Calculations on CoCp2 adsorbed on Co/Si-terminated CoSi(100) precovered with 10.2 H per nm² (1.56 nm² cell) with rev-vdW-DF2 (remark: includes a transfer of charge that depends on the cell, and is probably overstated) yield a maximum Co-C bond length within the adsorbate of 2.06 Å and a C-C bond length of the adsorbed species of 1.43 Å.